DFT results

Hf2Au3Rh (space group P4mm); MACE-MPA-0 (machine-learned potential) (remark: without LO-TO splitting); highest-frequency Γ mode without LO–TO splitting: 168 1/cm
HgBe2SSe2 (space group P3m1); PBEsol; elastic stiffness constant C13: 44.04 GPa; elastic stiffness constant C33: 168.1 GPa; elastic stiffness constant C44: 29.62 GPa; Poisson's ratio (Hill): 0.295; aggregate compressional wave velocity V_P: 4.361 km s⁻¹; transverse elastic wave velocity in the polycrystal: 2.353 km s⁻¹
CoAgSn4 (space group P4/mmm); r²SCAN; out-of-plane (c-axis) ρλ product: 11.93 10⁻¹⁶ Ω m²
RbHgAlF6 (space group P312); HISS+SOC (remark: doubtful); directional harmonic mean hole mass ⟨1/m_h*⟩⁻¹: 5.174 m_0